Calculated properties

DFT-PBEsol gives W2NbReS8 (No. 156) an average DOS within approximately ±0.4 eV of the Fermi level of 0.370 states/eV per atom, a spin polarisation of the electronic states near the Fermi level of 7.53 % and a maximum site-projected spin moment of 0.299 Bohr magnetons.